## CoAu₂Sn₄ in C2/m
DFT (r2SCAN) results
density of states within about 0.2 eV of the Fermi level: 0.436 states/eV per atom